DFT results

r²SCAN+rVV10 run on bare Ta(110), O atom (bonded to 3 Ta of the surface) of adsorbed atomic O, coverage 0.81 per nm² finished: shortest adsorbate–surface O–Ta distance = 2.03 Å, maximum O–Ta bond distance to the substrate = 2.07 Å, Δz above the uppermost heavy atom of the adsorbate-free surface = 1.1 Å